Calculations on In₄PAsSb₂ (space group P3m1) ((0001) plane strained biaxially by -1.5%) with r2SCAN yield a lattice constant a of 4.367 Å, a lattice constant c of 14.73 Å, a density of 5.521 g/cm³, a mean distance to the nearest neighbour of 2.669 Å, a shortest distance from In to its first shell of neighbours of 2.561 Å and a longest distance from In to its first shell of neighbours of 2.838 Å.